Computed values

Formula	System	Functional	Remark	Segregation energy from a substitutional site in bulk Ta (negative if bound) [eV]
Cu at the Σ5 symmetric tilt grain boundary with [001] tilt axis and (310) GB plane in bcc Ta	substituting for Ta 3.3 Å from the boundary plane, one solute atom per 1.04 nm²	r²SCAN	this method missed its lab check	-0.69